DFT results

[r²SCAN] La4Ag8MgIn3 (space group Pm-3m): density of states N(E) averaged over approximately EF ± 0.4 eV = 0.505 states/eV per atom
[r²SCAN] HfCo₂ (space group Fd3̄m): density of states N(E) averaged over approximately EF ± 0.4 eV = 0.715 states/eV per atom
[PBE+D3(BJ)] HfTiSe₂Te₂ (space group P3m1), point defect Ti(Te)⁰ (next to 3 Ti), 24-atom cell: density of states N(E) averaged over approximately EF ± 0.4 eV = 0.650 states/eV per atom
[r²SCAN] VTaC2 (space group P4/mmm): density of states N(E) averaged over approximately EF ± 0.4 eV = 0.496 states/eV per atom
[LDA] Na₆ZnSn₂ (space group C2/m), point defect Sb(Sn), 25% Sb: density of states N(E) averaged over approximately EF ± 0.4 eV = 0.243 states/eV per atom
[r²SCAN] Fe₄RhCo₃ (space group P4/mmm), point defect V(Rh)⁰, 32-atom cell: density of states N(E) averaged over approximately EF ± 0.4 eV = 0.401 states/eV per atom, spin polarization near the Fermi level = -31.78 %, net spin magnetic moment per cell = 72.89 μB, maximum atom-resolved spin moment = 3.154 μB
[GGA-PBE] Ta7Nb (space group Im-3m): density of states N(E) averaged over approximately EF ± 0.4 eV = 1.327 states/eV per atom
[GGA-PBE] Fe3NiSi2 (space group Amm2): density of states N(E) averaged over approximately EF ± 0.4 eV = 0.792 states/eV per atom, spin polarization near the Fermi level = -27.64 %, maximum atom-resolved spin moment = 1.827 μB
[SCAN] Co₂Ge (space group Pnma): density of states N(E) averaged over approximately EF ± 0.4 eV = 0.650 states/eV per atom, spin polarization near the Fermi level = -35.81 %, maximum atom-resolved spin moment = 1.156 μB
[GGA-PBE] PbSn (space group F4̄3m), point defect V(Pb)⁰, 32-atom cell (remark: doubtful): density of states N(E) averaged over approximately EF ± 0.4 eV = 0.463 states/eV per atom
[r²SCAN] HfTa₂Nb₃N₆ (space group Pm), point defect Nb(Ta)⁰ (site 2 of 2), 24-atom cell: density of states N(E) averaged over approximately EF ± 0.4 eV = 0.262 states/eV per atom
[r²SCAN] ordered Si₂.₅Ge₀.₅C₂ (space group Cm), point defect V(Si)⁰ (site 4 of 5), 30-atom cell: density of states N(E) averaged over approximately EF ± 0.4 eV = 0.087 states/eV per atom
[GGA-PBEsol] C15 YIr₂: density of states N(E) averaged over approximately EF ± 0.4 eV = 0.761 states/eV per atom
[LDA] ZrNi₅ (space group F4̄3m), point defect Zr(Ni)⁰ (16-fold site), 24-atom cell: density of states N(E) averaged over approximately EF ± 0.4 eV = 0.814 states/eV per atom
[GGA-PBE] Ti2IrPtSi4 (space group Pm): density of states N(E) averaged over approximately EF ± 0.4 eV = 0.466 states/eV per atom
[GGA-PBEsol] D023 ZrAl₃, point defect V(Al)⁰ (site 1 of 3), 40-atom cell: density of states N(E) averaged over approximately EF ± 0.4 eV = 0.328 states/eV per atom